O dangling bond singly back-bonded to Si near the interface of SiO2 on an Si(111) substrate, 4.2 Å into the a-SiO2 from interface 1
functional: TASK
remark: one site in one model; one charge is only metastable; the defect moves or rebonds away from this site; its rebonding leaves an atom further out short of a bond; the same calculation in HSE06 missed its lab check
ε(+1/0) − E_VBM, Si: -0.05 eV

MgO, nearest-neighbor B_Mg–Ga_Mg pair, charge +2, atom: Ga with 6 O at 1.98 to 2.10 Å, part of the defect
functional: DFT (r2SCAN)
Ga Bader charge q (ground state): 1.92 e

reaction [MoO2(C2O4)(H2O)2] + C2H2O4 ⇌ [MoO2(C2HO4)2(H2O)] + H2O in aqueous solution, ligand, in any protonation state: oxalate
functional: r²SCAN-D4/SMD//B3LYP-D4 with no outer waters
remark: not checked against measurements, and ωB97M-V/SMD's mean absolute error on binding constants is 9.3 log units
decadic logarithm of Keq at 25 °C: -1.5

bare monoclinic ZrO2(-111), Si atom (bonded to 2 H and 2 Cl, and to O of the surface) of intact adsorbed SiH2Cl2, coverage 0.75 per nm²
functional: PBEsol ΔSCF on r²SCAN+rVV10 geometries
remark: not checked against measurements; at best metastable, as a reacted form is lower
Si 2p3/2 core-level shift (CLS) referenced to Si with 2 H and 2 Cl neighbors in the free SiH2Cl2 molecule: -1.95 eV

reaction Cu(hfac)2(g) + Al(CH3CH(CH2)CH3)3(g) → CuAl(s) + 2 Hhfac(g) + 1/2 CH3CH(CH3)CH3(g) + 5/2 CH3C(CH2)CH3(g), Hhfac: hexafluoroacetylacetone (enol), hfac: hexafluoroacetylacetonate
functional: ωB97M-V with measured sublimation enthalpies and rev-vdW-DF2's formation energy of the solid
remark: this method missed its lab check
enthalpy of reaction at 298 K: 0.34 eV

IrSi (Pnma), interstitial V
functional: RPBE on r²SCAN geometries
remark: not checked against measurements
solution energy of V relative to bulk V: 1.47 eV

Ti_6/RuAl(110) (clean surface), lowest in energy among the flat-lying isomers
functional: DFT-PBEsol
closest Ti···Ti contact within the cluster: 2.57 angstrom
closest contact with a surface Ru atom: 2.15 angstrom
overall charge state of the cluster from Bader charge analysis: 3.71 e
Σm_Hirshfeld over the cluster atoms (spin only): 2.0 μB
binding energy of the cluster to the surface, relative to the free cluster in the same frozen geometry (positive if bound): 26.09 eV

hexagonal TaSi2 (P6222), interstitial Cl (Cl_i) diffusion, (001) in-plane, fastest direction overall, Cl2 gas at 1 bar, extrapolated from infinite dilution assuming no compound forms
functional: PBEsol + harmonic transition-state theory on rescaled r²SCAN geometries and vibrations
remark: not checked against measurements; one saddle of the network is mostly a move of host atoms, with an assumed prefactor
log₁₀ of the permeability Φ (atoms m⁻¹ s⁻¹) at 100 °C: -79.7
log₁₀ of the permeability Φ (atoms m⁻¹ s⁻¹) at 400 °C: -36.3
log₁₀ of the permeability Φ (atoms m⁻¹ s⁻¹) at 800 °C: -16.1

NH2 adsorbed on α-cristobalite SiO2(101) with 4.9 Si-H per nm², coverage 0.61 per nm², reacted: its N on 1 Si, H came loose from the slab, and in the surface 1 Si-H bond opened
functional: HSE06-D3//r²SCAN+rVV10
remark: not checked against measurements; other products may be lower
reactive chemisorption energy, gas-phase reference (negative = exothermic): -0.92 eV

layered hexagonal Al0.67Sc0.33N co-doped with 2.08 cat% Mg and 2.08 cat% Si, held flat, relaxed lattice parameters and positions (zero stress), one Al30Sc16SiMgN48 SQS, no configurational averaging
functional: r²SCAN+rVV10
cell volume normalized per cation site: 21.81 Å^3
ratio of lattice constants c/a: 1.245

GaN, nearest-neighbor Ca_Ga–Zn_Ga pair, charge -1, spin 1/2, about Cs symmetry, nucleus: Ga with 4 N at 1.92 to 1.94 Å, 1.92 Å from the atom with the most spin, mean of 2 alike
functional: hybrid DFT (HSE06)
CQ(⁶⁹Ga): 11.3 MHz
quadrupolar asymmetry parameter ηQ: 0.84
Voronoi spin population of the atom: -0.006 electrons
PAW-sphere s spin population of the atom: -0.006 electrons
PAW-sphere p spin population of the atom: -0.012 electrons
d-orbital spin population in the atom's PAW sphere: 0.009 electrons

reaction Hf(CH3O)(MeCp)2(CH2)* → Hf(CH3O)(MeCp)2* + CH2* on Si-terminated HfSi(210) (axes b < c < a)
functional: harmonic transition-state theory on rev-vdW-DF2
remark: this method missed its lab check on barriers
200 °C forward rate constant, log10(k/s⁻¹): 1.7
300 °C forward rate constant, log10(k/s⁻¹): 3.7
400 °C forward rate constant, log10(k/s⁻¹): 5.1
lg(k_rev/s⁻¹) at 300 °C, site-normalised, unit coverages: 2.4

4H-SiC (P63mc), Ga on Si's site next to a vacancy of Si, on the hexagonal site of Si and the hexagonal site of Si, net spin 1 μB at charge 0 and 2 μB at charge -1, in a metastable form at charge -1
functional: DD-r²SCAN
remark: the same atoms are lower as another defect; may be a broken-symmetry spin state; the spin is unsure; the pair isn't bound at some charges; such values missed their lab check
E_rel (q = 0, from the q = -1 geometry): 0.27 eV
electron–phonon coupling strength (Huang–Rhys factor) in charge state 0, from the geometry of charge state -1: 4.6
ħω_eff, charge state q = 0, along the 0/-1 configuration coordinate: 47 meV
E_rel (q = -1, from the q = 0 geometry): 0.31 eV
electron–phonon coupling strength (Huang–Rhys factor) in charge state -1, from the geometry of charge state 0: 5.2
ħω_eff, charge state q = -1, along the 0/-1 configuration coordinate: 50 meV

the aqueous oxidation of the Zn-Se bond of Zn(OH)(H2O)2-SeH (a cluster model of ZnSe) by Br2, 3 further explicit waters, etchant at 1 mol/L, multistep oxidation
functional: LC-ωPBE-D3(BJ)/SMD//B3LYP-D4
remark: this method missed its lab check; the change with temperature is unreliable; the metal has fewer neighbors than in many solids, so may react far more easily than its film; the metal may hold too few waters; ωB97M-V's barriers on metals are below measured ones
log₁₀(k_TST/s⁻¹) per bond (80 °C, [etchant] = 1 M): 9.7

amorphous form of Ga2O3, O atom (bonded to 3 Ga; 2.88 Å from the defect) at an O vacancy holding two H (charge +2; as one H on metal and a hydroxyl; the missing O was bonded to 3 Ga; nearest metals Ga at 1.8 Å, Ga at 1.8 Å, Ga at 2.3 Å, Ga at 2.9 Å and Ga at 3.3 Å)
functional: DFT (r2SCAN)
remark: not checked against measurements; a learned potential made the glass; without the cell's charged background, about 0.2 eV higher per unit of positive charge; with the core hole its sign may differ
ΔEB(O 1s, initial state) with respect to the pristine-film O average: 0.46 eV
ΔEB(O 1s, initial state) with respect to the same site in the defect-free cell: 0.10 eV

ferroelectric o-phase (Pca21) Hf0.5Zr0.5O2 (001) layer between two grounded Mo (110) contacts, 8 cation planes thick, ordered alloy, bcc Mo strained to fit the film, abrupt single-domain model, polarization counted from cubic fluorite, with Sr in place of all the outermost cations and 1 O removed for each outermost cation at its top interface, polarized away from the top interface, planes counted from the interface that the polarization points away from
functional: r²SCAN+rVV10
remark: not checked against measurements
Bader charge averaged over the cations in cation plane 7: 2.66 e
Bader charge averaged over the cations in cation plane 8: 2.29 e

cubic NiSi2 (Fm-3m), single additional Fe atom, Ni-site kick-out, with the displaced Ni kept in the cell
functional: DFT (r2SCAN)
partial charge on iron from Bader analysis: -0.75 e
magnetic moment on the Fe atom: 0 μB
relaxation volume ΔV_rel: 1.4 Å^3
minimum Fe-Si distance: 2.30 angstrom
minimum Fe-Ni distance: 2.78 angstrom

Cl_O in a-InGaZnO4, at the oxygen site bound to gallium at 1.83 and 1.85 Å and to zinc at 1.96 Å before defect formation
functional: hybrid DFT (HSE06)
remark: a learned potential made the glass; not checked against measurements; one site in one model
Fermi level, counted upwards from the conduction band minimum, at which the ion takes two electrons and parts into a neutral O vacancy and a distant ion (charge +1): 0.56 eV

bare Ru(0001), band of the skeletal bend at C bonded to O, two Ru and W (mixed with the skeletal bend at C bonded to O and W; skeletal bend at W bonded to five C and four Ru; the highest in wavenumber of 3 such; one mode per cell) at the reacting site before the step W(CO)5* → W(CO)4* + CO* (earlier: W(CO)6 dissociates at its bond to CO), 1.0 nm² cell
functional: r²SCAN+rVV10
remark: such values missed their lab check in r2SCAN+rVV10
harmonic normal-mode frequency: 528 cm⁻¹

bare WC(0001), ending in W, ordered monolayer of the thiol C8H18S (R-SH → RS* + ½ H2, R = octyl), molecules packed at 4.55 per nm², 1 to a cell
functional: optB88-vdW on rev-vdW-DF2 geometries
remark: not checked against measurements
grafting energy per molecule from the vapour onto the ungrafted surface (favourable when negative): -3.27 eV

amorphous indium gallium oxide with an atomic In:Ga ratio of 2:1, O atom (bonded to 4 In at 2.17 to 2.26 Å), quenched sample no. 7, free of defects
functional: HSE06 on r²SCAN geometries
remark: such values missed their lab check; a learned potential made the glass
C_Q(¹⁷O): -3.07 MHz

diffusion of the pair of substitutional S and a vacancy on Si sites along the (211) twin boundary in C11b WSi2
functional: DFT-PBEsol
remark: not checked against measurements
point-defect segregation energy from bulk WSi2 (negative if exothermic): -1.14 eV

the reaction SiF2CH3* → CH3* + SiF2* on Ni/Si-terminated NiSi(010) (axes b < a < c)
functional: harmonic transition-state theory on RPBE//rev-vdW-DF2
200 °C forward rate constant, log10(k/s⁻¹): 0.9
300 °C forward rate constant, log10(k/s⁻¹): 2.8
400 °C forward rate constant, log10(k/s⁻¹): 4.2
lg(k_rev/s⁻¹) at 300 °C, site-normalised, unit coverages: 1.3

ring-opening step cyclo[C(CH3)(NCH3)N(CH3)Si]* -> SiC(CH3)(NCH3)2* on the Ni(111) surface
functional: r²SCAN+rVV10//rev-vdW-DF2
remark: the same calculation in rev-vdW-DF2 missed its lab check; a bond is so stretched that an adsorbate may be little more than its pieces; probably too high; only an estimate, as no saddle converged; further bonds break past the saddle
activation barrier relative to the adsorbed reactant: 1.20 eV

N on O's site near the interface of amorphous SiO2 on amorphous InGaZnO4, 1.3 Å into the amorphous InGaZnO4 from interface 1, at a site bonded to 1 Ga + 2 In
functional: hybrid DFT (HSE06)
remark: one site in one model; not converged with the cell's size; this method missed its lab check
effective correlation energy U_eff at charge state 0: 0.89 eV

luzonite Ga3AlAs4, point defect Ge_Al, ordered alloy, at the chemical-potential limit that minimizes the defect formation energy, μ_Ge = -0.05 eV and μ_Al = -1.18 eV referenced to the elements
functional: r²SCAN with HSE06 band edges
remark: not checked against measurements
defect formation energy of the +1 charge state for EF at the valence band edge: -0.50 eV
defect formation energy of the 0 charge state for EF at the valence band edge: 1.12 eV
defect formation energy of the -1 charge state for EF at the valence band edge: 2.98 eV
formation energy for EF in the middle of the band gap: 0.34 eV

chlorinated rutile TiO2(110), with 2.6 terminal Cl and 2.6 bridging Cl per nm², C atom (bonded to 3 H and C) of intact adsorbed EtOH, coverage = 0.87/nm2
functional: r²SCAN ΔSCF on r²SCAN+rVV10 geometries
remark: its lab check passed, but had no case like this
C 1s binding energy (referenced to the vacuum level of the adsorbate-free surface, calibrated to one measured line): 290.81 eV

Cu substituting for Sc at the coincidence interface of Al3Sc(111) with Ru(0001), one solute atom per 0.87 nm², matched at 3:13 surface cells, rotated by 16.1°, Ru strained by 2.7% and 2.7%
functional: DFT (r2SCAN)
remark: not checked against measurements; an idealized interface, with no sites tried inside the Ru; the conductor would break within itself first
surface segregation energy of a substitutional solute from bulk Al3Sc onto the Al3Sc fracture surface (< 0 when bound): -0.57 eV

beta-Si3N4, point defect B_Si, neutral spin-1/2 defects at 1×10²⁰ cm⁻³, direction-averaged
functional: PBEsol (partly with r²SCAN force constants) + T-matrix and Boltzmann transport
remark: the same calculation in r2SCAN missed its lab check; leaves out scattering by the defect's spin or reorientation; this method makes the pure crystal's conductivity far too high; sensitive to a small gap between the defect's levels
thermal conductivity (lattice part, 200 K): 188 W/m·K
thermal conductivity (lattice part, 400 K): 87.5 W/m·K
thermal conductivity (lattice part, 600 K): 56.6 W/m·K

adsorbate-free wurtzite-type ZnO(10-10), Cl atom (in Cl2Si; bonded to Si; one of 2 alike) of the adsorbed product of the step SiCl3* → SiCl2* + Cl* (earlier: Si2Cl6 dissociates at its bond to SiCl3; SiCl3 = trichlorosilyl), coverage = 0.75/nm2
functional: HSE06 ΔSCF on r²SCAN+rVV10 geometries
remark: its lab check passed, but had no case like this; the product may have lower forms
Cl 2p3/2 binding energy (referenced to the vacuum level of the adsorbate-free surface, calibrated to one measured line): 205.58 eV

polar orthorhombic (Pca21) HfO2 with Y on 6.25% of the cation sites and H on 3.12% of the anion sites, stress-free, one quasi-random Hf30Y2O62H2 cell, lowest unconstrained path found for polarization reversal in 32 formula units
functional: r²SCAN+rVV10
remark: not checked against measurements
energy barrier to polarisation reversal, ΔEb: 46.9 meV per formula unit

the gas-phase protolysis Hf(CH3O)2Cl2 + CH3OH → Hf(CH3O)3Cl + HCl
functional: PBE0-D3(BJ)//ωB97X-D3(BJ)
remark: the same calculation in ωB97M-V missed its lab check on activation energies; the saddle lies below the separated products
ΔH‡(298 K) relative to separated reactants on the singlet surface: 9.8 kJ/mol